First-principles data

According to r2SCAN+rVV10, a freestanding (001)-oriented Hf₀.₅Zr₀.₅O₂ thin film 12 cation layers thick, cut from the ferroelectric orthorhombic Pca2_1 phase (spontaneous polarization along c, Hf/Zr/Hf/Zr plane sequence, 2 H₂O/26 Å² adsorbed on each face, 1 H⁺/26 Å² shifted from the + face to the − face) (remark: not checked against measurements) has an effective coordination number in cation layer 7 (counted from the polarization's positive face) of 6.8, an effective coordination number in cation layer 8 (counted from the polarization's positive face) of 6.8, an effective coordination number in cation layer 9 (counted from the polarization's positive face) of 6.8, an effective coordination number in cation layer 10 (counted from the polarization's positive face) of 6.8, an effective coordination number in cation layer 11 (counted from the polarization's positive face) of 6.7 and an effective coordination number in cation layer 12 (counted from the polarization's positive face) of 6.8. According to r2SCAN+rVV10, a freestanding (011)-oriented ZrO₂ thin film 8 cation layers thick, cut from the ferroelectric orthorhombic Pca2_1 phase (c as the polar axis, uptake of 1 NH₃ per surface in a 38 Å² cell) (remark: not checked against measurements; it may have no barrier to the lower form; only metastable) has an effective coordination number in cation layer 7 (counted from the polarization's positive face) of 6.3 and an effective coordination number in cation layer 8 (counted from the polarization's positive face) of 5.8.